Simulation summary

crystal & case & theory & remark & electronic reaction energy [eV] & reaction free energy with each gas at 1 bar (200 °C) [eV] & reaction free energy with each gas at 1 bar (300 °C) [eV] & reaction free energy with each gas at 1 bar (400 °C) [eV] \\
\hline
the reaction Ni(tmeda)Cl2(g) + 10/3 SiH2I2(g) → NiSi(s) + tmeda(g) + 5/3 SiI4(g) + 2/3 SiHCl3(g) + 3 H2(g) & tmeda: tetramethylethylenediamine & r2SCAN+rVV10//rev-vdW-DF2 & this method missed its lab check, putting depositions too far uphill & -1.34 & -2.48 & -2.67 & -2.88 \\
the reaction WH2Cp2(g) + 20 N2O(g) → W(s) + 10 CO2(g) + 6 H2(g) + 20 N2(g) & - & RPBE//rev-vdW-DF2 & this method missed its lab check, putting depositions too far uphill & -48.42 & -60.26 & -62.36 & -64.51 \\
reaction Cu(hfac)(vtms)(g) + 18/5 H2O(g) → Cu(s) + vtms(g) + 14/5 CO2(g) + 11/10 C2H2(g) + 6 HF(g) & hfac: hexafluoroacetylacetonate, vtms: vinyltrimethylsilane, SiC5H12 & optB88-vdW//rev-vdW-DF2 & this method missed its lab check, putting depositions too far uphill & 0.65 & -4.29 & -5.24 & -6.18 \\
reaction TiCpCl3(g) + 7/2 SiH3CH3(g) → TiSi2(s) + 3/2 SiCl2(g) + 17/4 C2H2(g) + 35/4 H2(g) & - & RPBE//rev-vdW-DF2 & this method missed its lab check, putting depositions too far uphill & 14.36 & 6.95 & 5.66 & 4.36 \\